Calculations on the reaction O-H* + MoCl5 → O-MoCl4* + HCl at a full inhibitor layer of 1,3-dimethylimidazol-2-ylidene (bound by IMe + H* → C5H9N2*; 0.7 per nm²) on amorphous SiO2 with 4.1×10¹⁴ OH/cm² (cell footprint 1.45 nm², gas pressure set to 10 Pa) with transition-state theory on optB88-vdW//r2SCAN+rVV10 (remark: not checked against measurements; one patch of a glass that a learned potential made; the slab has a lower form; with estimated vibrations) yield a log10 of the net rate per site in s⁻¹ at 250 °C, ignoring competing reactions of -4.2, a log10 of the net rate per site in s⁻¹ at 400 °C, ignoring competing reactions of -0.3 and a log10 of the net rate per site in s⁻¹ at 550 °C, ignoring competing reactions of 1.5. With HSE06-D3(BJ)//r2SCAN+rVV10, we obtain for the reaction Cl* + H* → HCl(g) (recombinative desorption) at the two atoms of one dimer (Si-Cl and Si-H) on otherwise clean Si(001)-2×1 with one Ge atom in the nearest top site of the same kind that isn't bonded to the site (surface cell area 2.36 nm²) (remark: r2SCAN+rVV10 missed its lab check on barriers; a lower path may exist; no saddle was found) an activation barrier of 2.83 eV.